Calculated properties

crystal  case  theory  remark  r(I···H) of the scissile bond in the transition structure [Å]  imaginary frequency of the transition state (magnitude, rigid slab) [cm^-1]  q_Bader(ads) at the TS [e]  zero-point energy correction to the forward activation energy [eV]
reaction HI* → H* + I* on Rh(111) precovered with 1.9 acac per nm²  1.57 nm² cell, acac: acetylacetonate  rev-vdW-DF2  the saddle is mainly another motion than the bond's breaking  1.67  255  0.15  -0.02